Computed values

Crystal & Space group & System & Theory & Remark & Result \\
\hline
TlPa3O8 & R-3m & (0001) surface & DFT-PBEsol & - & surface formation energy 0.19 J/m^2 \\
AgTa$_{3}$V$_{2}$O$_{13}$ & Cm, no. 8 & - & DFT-HSE06 & - & calculated smallest direct gap 3.67 eV \\
Ni$_{4}$(NO$_{2}$)(NO$_{3}$)$_{7}$(011) & P1, no. 1 & - & r2SCAN+U+rVV10 & may be polar & surface formation energy 0.35 J/m^2 \\
nickel digermanide (NiGe$_{2}$) & Cmce, no. 64 & (111) slab, alternative termination, non-spin-polarized & DFT-r2SCAN & - & surface formation energy 0.84 J/m^2 \\